First-principles data

hybrid DFT (HSE06) gives a free-standing 2D crystal of Mg2SeI2 an ionisation energy of 6.81 eV.
HSE12s predicts that an Os-on-Ru substitution (site 1 of 3) in Sc6Ru5Fe [C2/m, no. 12] (1 of 10 replaced) has an electronic density of states near the Fermi level (within about 0.4 eV) of 0.468 states/eV per atom, an electron spin polarization in an energy window around E_F of -10.66 %, a net spin magnetic moment per cell of 5.477 μB and a highest spin magnetic moment among all atomic sites of 3.464 μB.